| crystal | space group | case | theory | remark | result |
|---|---|---|---|---|---|
| TiN | Fm-3m | Au on Ti's site, rich limits set by the pure elements or spontaneous vacancies, ignoring other compounds | RPBE on r2SCAN geometries | not checked against measurements | Au impurity formation energy in the Ti-rich limit, referenced to bulk Au 6.94 eV; Au impurity formation energy in the N-rich limit, referenced to bulk Au 5.18 eV |
| vitreous Al2O3 | - | one Kr atom, at one cell's lowest site, centred 2.25 Å from the nearest atom of the undisturbed glass, closest contact Kr to O 2.58 Å | r2SCAN+rVV10 | not checked against measurements; a learned potential made the glass | E_sol (vs. free gas, < 0 if bound) 1.66 eV; vibrational zero-point contribution to the solution energy E_sol 0.02 eV |